Br$_{6}$Li$_{2}$RbSb (R-3), substitutional lead impurity at the antimony site (PbSb), 1 of 4 replaced / r2SCAN+rVV10 / net spin magnetisation per cell 1 μ_B / maximum site-projected spin moment 0.172 μ_B
Sc$_2$CoAl$_8$ (P4/mmm, no. 123), titanium incorporated on the scandium sublattice (Ti$_{\mathrm{Sc}}$), 1-in-8 replacement / optB88-vdW / D(E) averaged from about 0.4 eV below to about 0.4 eV above E$_F$ 0.336 states/eV per atom
TiCo$_8$ (I4/mmm, no. 139) / PBEsol+DMFT / maximum long-time d-shell magnetic moment in the paramagnetic phase 0.663 μ_B / instantaneous d-shell moment (maximum over sites) 1.612 μ_B / m*/m$_{band}$ 2.046
Ruddlesden-Popper Ba2SnO4 (I4/mmm) / PBEsol / ΔE$_f$ -2.50 eV/atom
CoRh3Pt2Al8 (Cm) / TM (remark: doubtful: it includes the strain energy of another functional's geometry) / enthalpy of mixing ΔH$_{mix}$ from the R$\bar{3}$m end members Co$_2$PtAl$_4$ and Rh$_2$PtAl$_4$ 3.917 meV atom⁻¹
AgTlGeF$_6$ (F$\bar{4}$3m, no. 216) / PBEsol / calculated maximum gap around the Fermi energy 2.905 eV / calculated occupied-unoccupied gap 2.905 eV
Hf$_2$CrIn (P4/mmm, no. 123), (110) surface plane, t$_{film}$ = 6.9 Å / r2SCAN (remark: doubtful) / electron work function 4.45 eV
GaAlBAs$_3$ (Cm, no. 8), (010) surface plane, t$_{film}$ = 9.4 Å / sX-LDA / ionisation energy 5.58 eV